- bare Si(100) slab with p(2×2) dimer buckling, surface Si atom (bonded to 3 Si, and to N of the adsorbate; 0.4 Å below the adsorbate-free surface's top heavy atom) beside intact adsorbed HNEtMe, surface coverage 0.85 nm⁻²: r2SCAN+rVV10 shortest Si-Si bond distance 2.36 Å, maximum Si–Si bond length 2.41 Å, substrate–adsorbate bond distance d(Si–N) 1.94 Å
- bare TiSi$_2$ (001) substrate (C54 phase), surface Si atom (bonded to 2 Si and 4 Ti, and to Sn of the adsorbate; 0.1 Å below the adsorbate-free surface's top heavy atom) beside reacted Sn(NMe2)4 (split into C2H6NSn (on Si and Ti), 2 × C2H6N (on Ti) and C2H6N (on Si)), surface coverage 0.64 nm⁻²: r2SCAN+rVV10 (remark: the thin slab distorts; the surface is metastable, as it has a lower form; other products may be lower) shortest Si-Si bond distance 2.40 Å, maximum Si–Si bond length 2.56 Å, d$_{min}$(Si–Ti) 2.57 Å, distance from Si to its farthest bonded Ti neighbor 2.92 Å, substrate–adsorbate bond distance d(Si–Sn) 2.74 Å